LaCuGe2 (space group R-3m); DFT (PBEsol); VRH Poisson's ratio 0.350; isotropic aggregate V_P 4.221 km/s; v_t (polycrystal) 2.027 km/s; Θ_D (elastic) 251.3 K
Ti2CuAl (space group Amm2); DFT (PBEsol); VRH Poisson's ratio 0.307; isotropic aggregate V_P 6.284 km/s; v_t (polycrystal) 3.318 km/s; Θ_D (elastic) 445.9 K
TiAg3Te4 (space group P-43m); DFT (PBEsol); VRH Poisson's ratio 0.395; isotropic aggregate V_P 1.855 km/s; v_t (polycrystal) 0.773 km/s; Θ_D (elastic) 82.90 K
half-Heusler ScPtBi; PET-OMAD-S (machine-learned potential); VRH Poisson's ratio 0.303; isotropic aggregate V_P 3.867 km/s; v_t (polycrystal) 2.056 km/s; Θ_D (elastic) 243.1 K
B2 CaPd; DFT (PBEsol); VRH Poisson's ratio 0.350; isotropic aggregate V_P 3.953 km/s; v_t (polycrystal) 1.898 km/s; Θ_D (elastic) 230.6 K
In4LaY (space group F-43m); WC; VRH Poisson's ratio 0.283; isotropic aggregate V_P 3.844 km/s; v_t (polycrystal) 2.116 km/s; Θ_D (elastic) 238.2 K
Ru2AlNi (space group Pmm2); DFT (PBEsol); VRH Poisson's ratio 0.311; isotropic aggregate V_P 6.352 km/s; v_t (polycrystal) 3.324 km/s; Θ_D (elastic) 473.3 K
PdSnTe (space group F-43m); HSE06 hybrid DFT; VRH Poisson's ratio 0.374; isotropic aggregate V_P 3.629 km/s; v_t (polycrystal) 1.629 km/s; Θ_D (elastic) 188.3 K
MgY3O (space group Pm-3m); N12; VRH Poisson's ratio 0.190; isotropic aggregate V_P 5.736 km/s; v_t (polycrystal) 3.550 km/s; Θ_D (elastic) 416.7 K
IrPt2Ni (space group Pmmm); DFT (PBEsol); VRH Poisson's ratio 0.339; isotropic aggregate V_P 4.738 km/s; v_t (polycrystal) 2.339 km/s; Θ_D (elastic) 326.5 K
GeSi7C8 (space group F-43m); vdW-DF2; VRH Poisson's ratio 0.130; empirically estimated Vickers hardness 27.25 GPa; isotropic aggregate V_P 11.14 km/s; v_t (polycrystal) 7.264 km/s; Θ_D (elastic) 1063 K
ScNbB2 (space group Amm2); DFT (PBEsol); VRH Poisson's ratio 0.171; isotropic aggregate V_P 8.446 km/s; v_t (polycrystal) 5.322 km/s; Θ_D (elastic) 762.8 K
LaAu4Zn (space group F-43m); DFT (PBEsol) (remark: doubtful: two programs disagree under PBEsol); VRH Poisson's ratio 0.458; v_t (polycrystal) 0.865 km/s; Θ_D (elastic) 108.4 K
Y4NO3 (space group Pm-3m); HSE06 hybrid DFT; VRH Poisson's ratio 0.237; isotropic aggregate V_P 7.037 km/s; v_t (polycrystal) 4.131 km/s; Θ_D (elastic) 568.1 K
La2InSi (space group Amm2); DFT (PBEsol); VRH Poisson's ratio 0.297; isotropic aggregate V_P 3.933 km/s; v_t (polycrystal) 2.113 km/s; Θ_D (elastic) 230.9 K
K2SnTaO6 (space group Fm-3m); DFT (PBEsol); VRH Poisson's ratio 0.262; isotropic aggregate V_P 6.882 km/s; v_t (polycrystal) 3.911 km/s; Θ_D (elastic) 548.1 K
Sr6HfO8 (space group Fm-3m); DFT (PBEsol); VRH Poisson's ratio 0.240; isotropic aggregate V_P 5.628 km/s; v_t (polycrystal) 3.292 km/s; Θ_D (elastic) 422.8 K
CuIr3 (space group Cmmm); DFT (PBEsol); VRH Poisson's ratio 0.306; isotropic aggregate V_P 5.139 km/s; v_t (polycrystal) 2.717 km/s; Θ_D (elastic) 379.0 K
VCr3Ru4 (space group Im-3m); DFT (PBEsol); VRH Poisson's ratio 0.361; isotropic aggregate V_P 6.106 km/s; v_t (polycrystal) 2.844 km/s; Θ_D (elastic) 406.9 K
Ba2ZrNbO6 (space group Fm-3m); DFT (PBEsol); VRH Poisson's ratio 0.273; isotropic aggregate V_P 6.761 km/s; v_t (polycrystal) 3.776 km/s; Θ_D (elastic) 518.0 K
rock-salt SnSe (space group Fm-3m); DFT (PBEsol); VRH Poisson's ratio 0.259; isotropic aggregate V_P 3.959 km/s; v_t (polycrystal) 2.259 km/s; Θ_D (elastic) 251.1 K; vs measured: SnSe (Pnma): transverse speed of sound = 1250 m/s (ultrasonic pulse echo); SnSe (orthorhombic distorted rock salt, Pnma): Debye temperature = 188 K (300 K); SnSe (α, Pnma): Poisson's ratio = 0.22, longitudinal speed of sound = 2717 m/s
B2 YAg; DFT (PBEsol); VRH Poisson's ratio 0.313; isotropic aggregate V_P 4.090 km/s; v_t (polycrystal) 2.134 km/s; Θ_D (elastic) 250.1 K
SrCaSn (space group F-43m); DFT (PBEsol); VRH Poisson's ratio 0.250; isotropic aggregate V_P 3.862 km/s; v_t (polycrystal) 2.229 km/s; Θ_D (elastic) 219.2 K
Ba2GaNbO6 (space group Fm-3m); DFT (PBEsol); VRH Poisson's ratio 0.272; isotropic aggregate V_P 6.467 km/s; v_t (polycrystal) 3.622 km/s; Θ_D (elastic) 511.3 K
Sc2ZnSb (space group Amm2); DFT (PBEsol); VRH Poisson's ratio 0.270; isotropic aggregate V_P 5.051 km/s; v_t (polycrystal) 2.837 km/s; Θ_D (elastic) 341.4 K
La6GaFeO2 (space group Fm-3m); DFT (PBEsol) (remark: not the ground state); VRH Poisson's ratio 0.308; isotropic aggregate V_P 4.091 km/s; v_t (polycrystal) 2.155 km/s; Θ_D (elastic) 249.0 K
Zr3AlC (space group Pm-3m); N12; VRH Poisson's ratio 0.217; isotropic aggregate V_P 7.007 km/s; v_t (polycrystal) 4.211 km/s; Θ_D (elastic) 529.9 K
Sr6ZrO8 (space group Fm-3m); DFT (PBEsol); VRH Poisson's ratio 0.240; isotropic aggregate V_P 5.961 km/s; v_t (polycrystal) 3.487 km/s; Θ_D (elastic) 446.5 K
SrYPtGa (space group Amm2); DFT (PBEsol); VRH Poisson's ratio 0.324; isotropic aggregate V_P 3.368 km/s; v_t (polycrystal) 1.720 km/s; Θ_D (elastic) 195.7 K
CaYSi2 (space group Amm2); DFT (PBEsol); VRH Poisson's ratio 0.210; isotropic aggregate V_P 6.469 km/s; v_t (polycrystal) 3.920 km/s; Θ_D (elastic) 461.6 K
MgGeF6 (space group Fm-3m); SOGGA; VRH Poisson's ratio 0.277; isotropic aggregate V_P 6.673 km/s; v_t (polycrystal) 3.704 km/s; Θ_D (elastic) 516.2 K
Ca2NF (space group Fd-3m); PET-MAD-S 1.6 (machine-learned potential); VRH Poisson's ratio 0.214; isotropic aggregate V_P 6.830 km/s; v_t (polycrystal) 4.122 km/s; Θ_D (elastic) 545.4 K